Computed values

rev-vdW-DF2 run on O/Ru(0001) at θ = 1/4 ML, hcp hollow sites, (2×2), band of the antisymmetric C-H stretch of CH3 bonded to C (the higher in wavenumber of 2 such; one mode per cell) at the reacting site after the step ZnEt2 → ZnEt* + Et*, 1.0 nm² surface cell (remark: not checked against measurements; the product may have lower forms) finished: surface-normal component of the infrared intensity per cell = 0.1 km/mol